formula  space group  theory  result
ordered CaSe$_{0.25}$S$_{0.75}$  #13  r²SCAN shifted to the HSE06 gap  refractive index at long wavelengths 2.16; electronic permittivity 4.66; refractive index at 589 nm 2.25; birefringence at long wavelengths 0.000; birefringence at 589 nm 0.000; Abbe number 18
C$_{12}$H$_{22}$O$_4$Pb  #2  r²SCAN shifted to the HSE06 gap + SOC  refractive index at long wavelengths 1.66; electronic permittivity 2.74; refractive index at 589 nm 1.68; birefringence at long wavelengths 0.034; birefringence at 589 nm 0.037; Abbe number 44
Cu$_2$LaO$_2$Te$_2$Y  #99  r²SCAN shifted to the HSE06 gap  refractive index at long wavelengths 2.74; electronic permittivity 7.53; refractive index at 589 nm 3.00; birefringence at long wavelengths 0.048; birefringence at 589 nm 0.097; onset of direct absorption at 1 per μm 2.44 eV
ordered CuIn$_{0.5}$Al$_{0.5}$Te$_2$  #121  r²SCAN+rVV10 shifted to the HSE06 gap  refractive index at long wavelengths 3.01; electronic permittivity 9.04; refractive index at 589 nm 3.47; birefringence at long wavelengths 0.077; birefringence at 589 nm 0.095; onset of direct absorption at 1 per μm 1.25 eV
CdO$_3$Pb  #62  r²SCAN shifted to the HSE06 gap  refractive index at long wavelengths 2.49; electronic permittivity 6.20; refractive index at 589 nm 2.60; birefringence at long wavelengths 0.043; birefringence at 589 nm 0.138; onset of direct absorption at 1 per μm 1.31 eV
HLaTe  #187  r²SCAN shifted to the HSE06 gap  refractive index at long wavelengths 2.81; electronic permittivity 7.91; refractive index at 589 nm 3.09; birefringence at long wavelengths 0.128; birefringence at 589 nm 0.147; onset of direct absorption at 1 per μm 2.90 eV
C$_{21}$H$_{15}$ClO$_2$S  #2  r²SCAN+rVV10 shifted to the HSE06 gap  refractive index at long wavelengths 1.90; electronic permittivity 3.59; refractive index at 589 nm 1.99; birefringence at long wavelengths 0.440; birefringence at 589 nm 0.560; Abbe number 11
F$_8$PuRbSn$_2$  #10  r²SCAN+rVV10 shifted to the HSE06 gap  refractive index at long wavelengths 1.66; electronic permittivity 2.74; refractive index at 589 nm 1.68; birefringence at long wavelengths 0.066; birefringence at 589 nm 0.077; Abbe number 43
BiCl$_8$Mn$_2$Tl  #2  r²SCAN+U+rVV10 shifted to the HSE06 gap  refractive index at long wavelengths 1.96; electronic permittivity 3.84; refractive index at 589 nm 2.02; birefringence at long wavelengths 0.033; birefringence at 589 nm 0.041; Abbe number 20
NpS$_5$Tl$_5$  #2  r²SCAN+rVV10 shifted to the HSE06 gap  refractive index at long wavelengths 3.01; electronic permittivity 9.09; refractive index at 589 nm 3.64; birefringence at long wavelengths 0.356; birefringence at 589 nm 0.573; onset of direct absorption at 1 per μm 1.67 eV
Rb2GaWF6  Fm-3m  r²SCAN+U shifted to the HSE06 gap  refractive index at long wavelengths 1.68; electronic permittivity 2.82; refractive index at 589 nm 1.73; Abbe number 18; onset of direct absorption at 1 per μm 3.50 eV; calculated onset above band gap 0.06 eV
plumboselite (O$_5$Pb$_3$Se)  -  r²SCAN+rVV10 shifted to the HSE06 gap  refractive index at long wavelengths 2.24; electronic permittivity 5.00; refractive index at 589 nm 2.33; birefringence at long wavelengths 0.068; birefringence at 589 nm 0.075; Abbe number 17
Br$_3$KSn  #63  r²SCAN+rVV10 shifted to the HSE06 gap  refractive index at long wavelengths 2.12; electronic permittivity 4.51; refractive index at 589 nm 2.26; birefringence at long wavelengths 0.092; birefringence at 589 nm 0.166; Abbe number 9.2
CsRb2AsS4  I-42m  r²SCAN+rVV10 shifted to the HSE06 gap  refractive index at long wavelengths 1.85; electronic permittivity 3.44; refractive index at 589 nm 1.91; birefringence at long wavelengths 0.021; birefringence at 589 nm 0.022; Abbe number 21
Co$_2$InO$_6$Sn  #146  r²SCAN+U shifted to the HSE06 gap  refractive index at long wavelengths 2.19; electronic permittivity 4.81; refractive index at 589 nm 2.29; birefringence at long wavelengths 0.051; birefringence at 589 nm 0.056; Abbe number 15
Cl$_6$NpPd  #12  r²SCAN+rVV10 shifted to the HSE06 gap  refractive index at long wavelengths 2.03; electronic permittivity 4.10; refractive index at 589 nm 2.15; birefringence at long wavelengths 0.109; birefringence at 589 nm 0.154; onset of direct absorption at 1 per μm 2.72 eV